DFT results

Within r²SCAN, an ordered substitutional alloy with Nb occupying 1/8 of the Ti sites in titanium nitride (#225) (neutral Ti7NbN8 cell of symmetry Fm-3m, in tension along [100], other stresses relaxed) is found to have a d(Ti–N) of the most stretched bond at tensile strain ε = 12.5% of 2.399 Å, a d(Ti–N) of the most stretched bond at tensile strain ε = 13.6% of 2.429 Å, a d(Ti–N) of the most stretched bond at tensile strain ε = 15% of 2.464 Å and a d(Ti–N) of the most stretched bond at tensile strain ε = 17.5% of 2.532 Å.